Simulation summary

Mg<sub>2</sub>Ni<sub>3</sub>O<sub>8</sub> (C2/m), Cl atom occupying an O lattice site (ClO) (next to 1 Mg and 2 Ni), 1 in 16 by GGA-PBEsol (remark: doubtful) -> total magnetic moment per cell 0.360 μB, maximum local spin moment 0.129 μB
TaMnFeSn (F-43m), neutral Fe-on-Sn antisite defect (FeSn), 32-atom cell by rev-vdW-DF2 -> total magnetic moment per cell 3.996 μB, maximum local spin moment 2.619 μB
HfGe<sub>2</sub>SiO<sub>8</sub> (Pm), neutral Si vacancy (VSi), 48-atom cell by r²SCAN -> total magnetic moment per cell 4 μB, maximum local spin moment 0.670 μB
GdSF (P4/nmm), neutral S vacancy (VS), 24-atom cell by GGA-PBEsol (remark: doubtful) -> total magnetic moment per cell 56.22 μB, maximum local spin moment 6.862 μB
M'-type GdTaO<sub>4</sub>, Co atom occupying a Ta lattice site (CoTa), 1 in 4 by GGA-PBEsol -> total magnetic moment per cell 30 μB, maximum local spin moment 6.870 μB
LiNbO3-type MgTiO3 (R3c), W substituting for Ti, 1 in 8 by r²SCAN -> total magnetic moment per cell 1.999 μB
TiVO<sub>4</sub> (Pca2<sub>1</sub>), Sb atom occupying a vanadium lattice site (Sb<sub>V</sub>), 1 in 8 by WC -> total magnetic moment per cell 8 μB, maximum local spin moment 1.534 μB
scheelite-type BaWO4 (I41/a), Ru substituting for W, 1 in 8 by r²SCAN+rVV10 -> total magnetic moment per cell 2 μB, maximum local spin moment 0.927 μB
monoclinic Ba<sub>2</sub>CuSi<sub>2</sub>O<sub>7</sub>, neutral interstitial Ar (Ar<sub>i</sub>), 24-atom cell by r²SCAN (remark: doubtful: two programs disagree under PBEsol) -> total magnetic moment per cell 2 μB, maximum local spin moment 0.673 μB
RbAg3Te2 (P-1), Co substituting for Ag (next to 7 Ag and 3 Te), 1 in 18 by r²SCAN+rVV10 -> total magnetic moment per cell 2 μB, maximum local spin moment 1.875 μB
ZrTiMoCu (F-43m), Cr atom occupying a Ti lattice site (CrTi), 1 in 8 by GGA-PBEsol (remark: doubtful) -> total magnetic moment per cell 2.448 μB
hexagonal La2O3 (P-3m1), Si substituting for O (6-fold site), 5.56% Si by EV93 -> total magnetic moment per cell 2.007 μB, maximum local spin moment 0.465 μB